formula & symmetry & functional & calculated bandgap [eV] \\
\hline
In2AlAsSb2 & P3m1 & HSE06 & 0.2 \\